Computed values

With PET-OMat-S (machine-learned potential), we obtain for WTiO4 (space group Cmmm) (remark: doubtful: it relaxed to a cell whose proportions differ from the given one's by over 8%) a volume of 11.5 Å³ per atom.
With PET-OMAD-S (machine-learned potential), we obtain for LuGa<sub>2</sub>AlO<sub>6</sub> (space group No. 8) (+3% biaxial strain in the (001) plane, other dimensions held) an energy relative to the unstrained cell of 19.96 meV/atom and a mean in-plane stress, positive in tension of 8.504 GPa.
Calculations on GePbC (space group No. 156) with DFT (PBEsol) yield a density of 8.332 g/cm³, a mean distance to the nearest neighbour of 2.173 Å, a lattice constant a of 3.406 Å, a lattice constant c of 11.58 Å and a mean distance from the Pb site to its 4 nearest neighbours of 2.755 Å.
Calculations on Mg4Cu3O7 (space group R-3m) with SevenNet-l3i5 (machine-learned potential) yield an energy of formation of -1.69 eV per atom.
With DFT (PBE), we obtain for ordered Mg<sub>0.75</sub>Zn<sub>0.25</sub>O (space group No. 123) a density of 4.306 g/cm³, a mean distance to the nearest neighbour of 2.125 Å, a lattice constant a of 3.023 Å, a lattice constant c of 8.539 Å and a shortest distance from Zn to another atom of 2.137 Å.
With DFT (r2SCAN), we obtain for TaSi (space group No. 194) (remark: without LO-TO splitting) a top optical phonon of 465 cm⁻¹.
Calculations on ordered TiSi<sub>0.75</sub>Ge<sub>0.25</sub> (space group No. 10) with PET-OMAD-S (machine-learned potential) (remark: without LO-TO splitting) yield a top optical phonon of 375 cm⁻¹.
With DFT (r2SCAN), we obtain for Ta<sub>2</sub>V<sub>3</sub>CN<sub>4</sub> (space group No. 156) (on the lattice of Ta2Nb3CN4) a calculated band gap of 0.00 eV.